First-principles data

With r2SCAN meta-GGA, we obtain for an H atom (neighbours Zn at 1.78 Å (which has 4 O), In at 2.15 Å (6 O); nearest O at 2.10 and 2.46 Å) at interstitial H (charge 0; as H on metal; nearest metals Zn at 1.8 Å, In at 2.2 Å, In at 3.0 Å, Zn at 3.1 Å and Zn at 3.3 Å) in a-InGaZnO$_4$ at a low density of 5.53 g/cm³ (remark: a learned potential made the glass; the structure isn't a minimum in HSE06; this form is never the stable one in HSE06) an atomic s spin population ρ$_s$ in the PAW sphere of 0.216 electrons.